1. CuAlF4 (Cmmm, no. 65), external pressure of 2 GPa: PBE+D3(BJ) longest distance from Cu to its first shell of neighbours 2.171 Å, change in volume -4.041 %
2. Ag3Cu3Sn2 (Pmm2, no. 25): DFT-PBEsol longest distance from Cu to its first shell of neighbours 3.111 Å
3. Co5Cu3 (Fmm2, no. 42), -1.5% isotropic strain within the (010) plane: DFT-PBEsol longest distance from Cu to its first shell of neighbours 2.520 Å, strain normal to the (010) plane 0.951 %
4. CuP2 (copper diphosphide) (P21/c, no. 14), +0.8% [010] uniaxial strain: DFT-PBEsol longest distance from Cu to its first shell of neighbours 2.438 Å